* HCOO adsorbed on Rh(111) already carrying 9.9 CO adsorbates per square nanometre, surface cell area 1.01 nm²: optB88-vdW//rev-vdW-DF2 (remark: the same calculation in rev-vdW-DF2 missed its lab check on clean surfaces) reaction energy to form it from the gases H2O, CH4 and H2 1.51 eV, ΔΔE_ads vs. clean surface (positive = weaker binding) 0.53 eV
* near-interfacial O_i defect in an a-HfO2/a-In3GaZn2O8 stack, 1.0 Å into the amorphous HfO2 from interface 1, bonded to 1 In + 2 O at charge +2, bonded to 1 Hf + 1 In + 1 Zn at charge -2, Fermi level at the VBM of amorphous In3GaZn2O8, against O2 molecules: DFT-r2SCAN (remark: one site in one model; not checked against measurements) formation energy of the +1 charge state 0.35 eV, formation energy of the 0 charge state 0.55 eV, formation energy of the -1 charge state 1.36 eV, formation energy of the -2 charge state 1.81 eV
* Cl on O's site in amorphous In-Ga oxide (In:Ga = 1:2), at an O site originally bonded to Ga at 1.87 Å, Ga at 1.88 Å, Ga at 2.04 Å, Fermi level at the conduction band minimum, against ½Cl2 and ½O2: DFT-HSE06 (remark: a learned potential made the glass; not checked against measurements; one site in one model) energy required to form the defect in charge state +1 2.48 eV, energy required to form the defect in charge state -1 3.98 eV
* BCl/Mo(110): RPBE//rev-vdW-DF2 (remark: the same calculation in rev-vdW-DF2 missed its lab check) reaction energy to form it from the gases BH3, HCl and H2 -1.97 eV